Calculated properties

* monoclinic O7W2Y2 in C2/m: r2SCAN+U bulk modulus 194 GPa
* Tl4Tb3YS8 in R-3m: r2SCAN+rVV10 electron effective mass 1.10 m_e
* orthorhombic Fe3RhZr4 in Pmmm: DFT (r2SCAN) states at the Fermi level 0.77 per eV per atom
* triclinic C18H10Cl2N2O2 in P-1: r2SCAN+rVV10 electrons per atom (filled shells, C 2p) 2.6, band centre from the valence band top (filled shells, C 2p) -5.63 eV, electrons per atom (filled shells, H 1s) 0.6, band centre from the valence band top (filled shells, H 1s) -6.73 eV, electrons per atom (filled shells, O 2p) 4.6, band centre from the valence band top (filled shells, O 2p) -4.25 eV
* tetragonal AlMn2Ta in P4/mmm: DFT (r2SCAN) (remark: metallic, and in good metals electrons carry most of the heat) bulk over shear modulus 1.74, longitudinal sound speed 5.13 km/s, transverse sound speed 2.92 km/s, mean sound speed 3.25 km/s, Debye temperature 397 K, minimum lattice thermal conductivity 1.0 W/(m K)
* rhombohedral F6K2NaV in R-3m: r2SCAN+U gap slope with pressure -12.3 meV/GPa, calculated gap slope with log volume 0.63 eV, calculated least direct gap slope with log volume 0.38 eV, log moment slope with log volume 0.02, hydrostatic bulk modulus 50.7 GPa
* monoclinic HNa2O3P in P2_1/c: DFT (r2SCAN) formation energy -2.00 eV/atom [experiment: HNa2O3P (phase not stated): formation enthalpy = -338 kcal/mol (298 K)]
* trigonal Cl2H2MnNiO2 in P3m1: r2SCAN+U+rVV10 volume 12.8 Å³/atom